Computed values

Compound; Case; Functional; Remark; Result
coherent rutile TiO₂/ZrO₂ multilayer with periodic (001) stacking; 7 and 1 cation planes in turn, stress-free, space group Pmna; r2SCAN+rVV10; not checked against measurements; "effective coordination number of Zr 6; largest displacement of Zr from its ideal site 0.00 Å; largest displacement of O from its ideal site 0.13 Å"
vacancy-compensated N-doped ZrO₂ (monoclinic, P21/c) with 3.12% N on anion sites and 1.56% vacancies on O sites; clamped to the polar phase's (001) plane at -2% biaxial strain, in its own lowest orientation, Zr32O61N2 cell; r2SCAN+rVV10; -; "effective coordination number of Zr 6.6; mean bond length of Zr 2.122 Å; effective coordination number of N 3.8; mean bond length of N 2.128 Å; effective coordination number of O 3.4; mean bond length of O 2.122 Å"